DFT results

| Compound | Space group | Case | Functional | Remark | Result |
|---|---|---|---|---|---|
| Si2Ta | P6_222 | B on the Si site (BSi) | RPBE | not checked against measurements | defect formation energy relative to the lowest-energy B site at the Ta-rich limit where a native defect becomes spontaneous 0.00 eV; defect formation energy relative to the lowest-energy B site at the Si-rich limit where a native defect becomes spontaneous 0.58 eV; ΔE_f relative to the most stable B site (midpoint chemical potentials) 0.00 eV |
| magnesium-doped wurtzite ZnO (25% of cation sites) with dopants only in alternate basal planes | - | stress-free, Zn36Mg12O48 cell | PBEsol | the same calculation in r2SCAN+rVV10 missed its lab check | high-frequency relative permittivity ε_∞ perpendicular to c 4.36; ε_∞ parallel to c 4.39 |
| reaction HI* → H* + I* on Al-terminated θ-CuAl2(001) precovered with 13.7 O per nm² | - | 1.46 nm² cell | rev-vdW-DF2 | this method missed its lab check on clean surfaces' barriers; the layer has a lower arrangement that the search missed; the barrier may be far too high, as the path may not begin at the reactant's lowest pose; the saddle has no imaginary mode on a rigid slab; the surface itself rearranges; counts from the reactant's rearranged layer; the top may be too high, as its layer is in a higher form than the reactant's; may include a further rebuilding of the surface; the saddle is mainly another motion than the bond's breaking | E_TS relative to the gas-phase reactant 1.03 eV |
| In-Ga-Zn oxide (amorphous, 1:3:2 metal atomic ratio) | - | O atom (bonded to 1 In, 1 Ga and 1 Zn at 1.83 to 2.06 Å), defect-free, quenched sample 3 | LAK on r2SCAN geometries | such values missed their lab check; a learned potential made the glass | C_Q (e²qQ/h) of ¹⁷O 4.39 MHz |
| Dy2O3 | Ia-3 | Ga on the Dy site (GaDy), on the 8a site with 6 O neighbours at a mean 2.28 Å | r²SCAN | - | Q_Bader(Ga), q = +2 1.97 e; Q_Bader(Ga), q = 0 1.95 e; Q_Bader(Ga), q = -2 0.73 e |
| Y-doped polar orthorhombic Hf0.5Zr0.5O2 (Pca2₁) with Y on 6.25% of cation sites and charge-compensating vacancies on 1.56% of O sites | - | (001) film at -2% biaxial strain, one quasi-random Hf15Zr15Y2O63 cell, uniform polarization reversal through the tetragonal structure | r²SCAN | the same calculation in r2SCAN+rVV10 missed its lab check; real films switch at far lower fields | ideal coercive field from the steepest point of the switching energy profile, forward 10.6 MV/cm; backward-switching intrinsic E_c, from the steepest gradient of the energy–polarization path 7.5 MV/cm |
| Mo((CH3)3CN)2(HN(CH3)2)(NH2) adsorbed on Mo/N-terminated β-Mo2N(001) | - | - | rev-vdW-DF2 | this method missed its lab check; the program warned about an electronic state | formation energy relative to Mo(s), CH4(g), NH3(g) and H2(g) 3.37 eV |
| c-Si | - | Ge–H complex (Ge_Si–H_i), charge +1, nearly C3v symmetry | r²SCAN | the structure may be metastable in r2SCAN | length of the H–Si bond at the defect center in a supercell of 64 lattice sites with single-k-point sampling 1.551 Å; total spin magnetic moment 0 μB |
| rutile TiO2 with 1 Zr for Ti in 8 formula units | - | (110) film clamped to the lattice of MoO2, space group Cm, the ideal rutile cell's axes a ≤ b, single domain at 0 K and fixed strain | r2SCAN+rVV10 with PBEsol's Born charges and ε∞ | this method missed its lab check; for one orientation of the dopants; the cell is polar, so this may be a frozen ferroelectric's response; undoped rutile TiO2 comes out much too soft | average total (electronic + ionic) dielectric constant 59.8; zero-frequency dielectric constant for E ⊥ film plane 75.4; static ε_r (E ∥ a) 53.9; static permittivity in the b direction 53.9; c-axis static dielectric constant 71.5 |
| otherwise H-covered GaN(000-1) | - | reaction CH3* + H* → CH4(g) (recombinative desorption) at two neighbouring top atoms (N-CH3 and N-H), H on three top atoms in four, 1.05 nm² cell | HSE06-D3(BJ)//r2SCAN+rVV10 | r2SCAN+rVV10 missed its lab check on barriers; a higher saddle may lie on the way; a spin crossing wasn't calculated; the saddle covers only part of the step | forward activation energy 4.25 eV |
| a-Si3N4 surface bearing 4.3 NH2 groups and 4.3 NH groups per nm² | - | reaction N-H* + HfI4 → N-HfI3* + HI, 1.16 nm² cell | rev-vdW-DF2//r2SCAN+rVV10 | not checked against measurements; its edge-sharing tetrahedra may be unusually reactive; one patch of a glass that a learned potential made; other bonds change too; the slab has a lower form | reaction energy between isolated reactants and isolated products -0.84 eV |
| gas-phase ion-pair formation e⁻ + Al(EtCp) → Al⁺ + EtCp⁻ + e⁻ | - | - | ωB97M-V//ωB97X-D3(BJ) | not checked against measurements | thermodynamic threshold energy at 0 K 8.01 eV |
| amorphous In-Ga mixed oxide with a molar In-to-Ga ratio of 1:5 | - | O vacancy holding one H (charge 0; as H on metal; the missing O was bonded to 3 Ga; nearest metals Ga at 1.7 Å, Ga at 1.8 Å, Ga at 2.2 Å, Ga at 3.4 Å and Ga at 3.5 Å) | LAK on r2SCAN geometries | not checked against measurements; a learned potential made the glass; it may ionize in a larger cell; this form is never the stable one in HSE06 | overall ESR hyperfine broadening from In, Ga and H nuclei (standard deviation σ) 339.4 mT; standard deviation of the full EPR spectrum due to In, Ga and H hyperfine splittings excluding the largest-contributing nucleus 34.6 mT; participation ratio P of the spin distribution (~180-atom cell, whole cell = 1) 0.045 |
| adatom of S on the Se face of free-standing Janus 2H-WSSe monolayer | - | - | HSE06 | - | favoured charge state q for E_F in the middle of the gap 0.00 e; only thermodynamically stable charge state 0.00 e |
| clean TiN (100) facet | - | MoF6 adsorbed on a full inhibitor layer of acetylacetone (enol) (bound by Hacac → C5H7O2* + ½ H2; 3.4 per nm²), 1.78 nm² cell | transition-state theory on rev-vdW-DF2//r2SCAN+rVV10 | not checked against measurements; each molecule is taken to wait as the bound ion; its electronic state is in doubt; the adsorbed precursor is ionized, so this holds only at about one per cell; with estimated vibrations | Arrhenius activation energy for molecular desorption (400 °C) 1.57 eV; log10 of the molecular desorption rate constant in s⁻¹ at 250 °C 0.1; log10 of the molecular desorption rate constant in s⁻¹ at 400 °C 3.5; log10 of the molecular desorption rate constant in s⁻¹ at 550 °C 5.7 |
| the gas-phase dissociative electron attachment e⁻ + PtCl(CO) → Pt(CO) + Cl⁻ | - | - | r2SCAN-D4//ωB97X-D3(BJ) | not checked against measurements; includes a large, rough spin-orbit shift | thermodynamic threshold energy at 0 K -0.40 eV |
| OH-terminated amorphous SiO2 (4.1 OH nm⁻²) | - | reaction O-H* + HfCl4 → O-HfCl3* + HCl at a full inhibitor layer of 1,2,4-triazole (bound by triazole + OH* → C2H2N3* + H2O; 3.4 per nm²), 1.45 nm² cell, gas at 10 Pa | transition-state theory on ωB97M-V//r2SCAN+rVV10 | not checked against measurements; one patch of a glass that a learned potential made; the slab has a lower form; with estimated vibrations | log10 of net reaction events per site per second at 150 °C, disregarding competing reactions -16.4; log10 of net reaction events per site per second at 250 °C, disregarding competing reactions -10.8; log10 of net reaction events per site per second at 350 °C, disregarding competing reactions -7.1 |
| AlF/Ir(211) | - | 1.09 nm² cell | rev-vdW-DF2 | not checked against measurements | mean adsorption energy (per adsorbate, negative for favorable adsorption) at a surface density of 0.9 nm⁻² -4.07 eV; mean adsorption energy (per adsorbate, negative for favorable adsorption) at a surface density of 5.5 nm⁻² -4.21 eV; mean adsorption energy (per adsorbate, negative for favorable adsorption) at a surface density of 6.4 nm⁻² -4.08 eV; mean adsorption energy (per adsorbate, negative for favorable adsorption) at a surface density of 11.0 nm⁻² -3.86 eV; mean adsorption energy (per adsorbate, negative for favorable adsorption) at a surface density of 11.9 nm⁻² -3.73 eV; mean adsorption energy (per adsorbate, negative for favorable adsorption) at a surface density of 12.8 nm⁻² -3.61 eV |
| 4H-CSi | - | Ba on the Si site (BaSi), on the 2a site with 4 C neighbours at a mean 1.88 Å | r²SCAN | - | Q_Bader(Ba), q = +1 1.29 e; Q_Bader(Ba), q = 0 1.24 e; Q_Bader(Ba), q = -1 1.19 e; Q_Bader(Ba), q = -2 1.16 e |
| amorphous TaN with one added Nb atom | - | relaxed from the largest voids, mean over sites | PBEsol on r2SCAN geometries | the same calculation in r2SCAN missed its lab check; a learned potential made the glass; other atoms move most in some hops; single hops understate the barrier to diffusion | migration barrier of the lowest-energy single hop, relative to its starting site 2.28 eV; E_sol(TS) of the lowest-barrier hop, ref. bulk Nb 2.09 eV |
| Al lattice-matched in-plane to an Ag(111) substrate | - | 1 monolayer | r2SCAN+rVV10 | - | work function (WF) 4.28 eV; closest film–substrate contact to Ag, first film layer 2.82 Å; first-layer Bader charge per atom 0.30 e; magnitude of the topmost atomic layer's Hirshfeld magnetic moment per atom (spin only) 0.00 μB |
| the gas-phase abstraction TiI4 + CH3 → TiI3 + CH3I | - | - | transition-state theory with Eckart tunneling on ωB97M-V//ωB97X-D3(BJ) | not checked against measurements | common logarithm of the limiting high-pressure reaction probability per collision at 100 °C -7.1; common logarithm of the limiting high-pressure reaction probability per collision at 200 °C -6.4; common logarithm of the limiting high-pressure reaction probability per collision at 300 °C -5.9; common logarithm of the limiting high-pressure reaction probability per collision at 400 °C -5.5 |
| monoclinic Ga2O3 | - | As on the O site (AsO), threefold (two tetrahedral Ga neighbors) O site, charge -1, As relaxed off the site, no free-carrier scattering, 1e20 defects/cm³ | PBEsol (partly with r2SCAN force constants) + T-matrix and Boltzmann transport | the same calculation in r2SCAN missed its lab check on dopants that give free carriers; the defect's scattering is probably a little low | mean phonon-defect scattering rate at 1.5 THz (force-constant perturbation only) 6.9 ns⁻¹; mean phonon-defect scattering rate at 2 THz (force-constant perturbation only) 43 ns⁻¹; mean phonon-defect scattering rate at 3 THz (force-constant perturbation only) 110 ns⁻¹; mean phonon-defect scattering rate at 4 THz (force-constant perturbation only) 110 ns⁻¹; mean phonon-defect scattering rate at 6 THz (force-constant perturbation only) 110 ns⁻¹ |
| pristine α-Al2O3(0001) | - | surface Al atom (bonded to 3 O, and to Cl of the adsorbate; 0.4 Å above the adsorbate-free surface's top heavy atom; one of 2 alike) beside the adsorbed product of the step HfCl3* → HfCl2* + Cl* (earlier: HfCl4 dissociates at its bond to Cl), coverage 0.73 per nm² | HSE06 ΔSCF on r2SCAN+rVV10 geometries | its lab check passed, but had no case like this; the product may have lower forms | ΔBE(Al 2p3/2) vs. the substrate peak 0.49 eV |
| gas-phase dissociative ionization e⁻ + BMe(OMe) → B(OMe)⁺ + CH3 + 2 e⁻ | - | - | B2GP-PLYP-D3(BJ)//ωB97X-D3(BJ) | not checked against measurements | thermodynamic threshold energy at 0 K 11.22 eV |
| Be,O-codoped wurtzite GaN with 8.33% of the cation sites occupied by Be and 8.33% of the anion sites by O | - | stress-free, one quasi-random Ga44Be4N44O4 cell | r2SCAN+rVV10 | - | mean q_B(Ga) 1.68 e; mean q_B(Be) 1.74 e; mean q_B(N) -1.71 e; mean q_B(O) -1.41 e |
| Ni3InN | Pm-3m | r2SCAN structure | r2SCAN with spin–orbit coupling | - | ρ₀ × λ, isotropic constant electron mean free path 20.9 ×10⁻¹⁶ Ω m² |
| S vacancy near the a-HfO2/monolayer-MoS2 interface | - | 1.5 Å into the monolayer MoS2 from interface 1, total charge +1, reaction: H in the S vacancy → the vacancy + H on a nearby anion | HSE06+D3(BJ) | one path at one site in one model; the products have a lower arrangement; not checked against measurements | E_a,rev 2.86 eV; ΔE_rxn -1.32 eV |
| MoSi2 | I4/mmm | Ge_i diffusion | r²SCAN | not checked against measurements; a lower, disordered structure isn't counted | in-plane migration barrier, (001) plane 0.79 eV; barrier to long-range 3D migration 2.74 eV |
| amorphous Ga-Zn oxide (Ga:Zn = 1:1) | - | Zn atom (bonded to 4 O; to 5 O without the defect; 2.20 Å from the defect) at an O vacancy (charge 0; the missing O was bonded to 1 Ga and 2 Zn; nearest metals Ga at 1.4 Å, Zn at 1.6 Å, Zn at 2.2 Å, Ga at 3.1 Å and Ga at 3.5 Å) | r²SCAN | not checked against measurements; a learned potential made the glass; with the core hole its sign may differ | Zn 1s XPS binding energy shift (initial-state approximation) referenced to the mean of all Zn sites in the defect-free film -0.02 eV; ΔE_B(Zn 1s, initial state) with respect to the same site in the defect-free cell 0.59 eV |
| amorphous MoO3 with an OH density of 4.1 nm⁻², as a model of native Mo oxide | - | tricarbonyl(trimethylenemethane)ruthenium adsorbed on a full inhibitor layer of 3-hexyne (bound by hexyne + H* → C6H11*; 2.7 per nm²), 1.46 nm² cell | transition-state theory on HSE06-D3(BJ)//r2SCAN+rVV10 | not checked against measurements; one patch of a glass that a learned potential made; with estimated vibrations | log10 of the molecular desorption rate constant in s⁻¹ at 150 °C 12.3 |
| clean (10-10) face of Al0.25Ga0.75N | - | reaction Ga(CH3)3(g) → Ga(CH3)2* + CH3* (dissociative adsorption; Ga(CH3)2 goes to the N atom and CH3 to the Ga atom) at two bonded surface atoms (bare Ga and bare N), 1.29 nm² cell | r2SCAN+rVV10 | one random arrangement of the alloy | ZPE(adsorbed state before reaction) − ZPE(separated reactants) 0.06 eV; zero-point vibrational energy (ZPVE) correction to the reaction energy of the product relative to the separated reactants 0.07 eV |